Simulation summary

Compound & Case & Theory & Remark & In 3d binding energy relative to the average for indium in the defect-free film [eV] \\
\hline
amorphous InGaZnO4 & In atom (neighbours O at 2.13, 2.13, 2.14 and 2.16 Å; H at 1.78 Å; nearest metal Zn at 2.99 Å; 1.78 Å from the defect) at an O vacancy holding two H (charge 0; as two H on metals; the missing O was bonded to 1 In, 1 Ga and 1 Zn; nearest metals Ga at 1.9 Å, Zn at 2.3 Å, In at 2.5 Å, Ga at 2.8 Å and Ga at 3.1 Å) & r2SCAN ΔSCF & not checked against measurements; a learned potential made the glass; includes a lasting rearrangement of the glass & 0.21 \\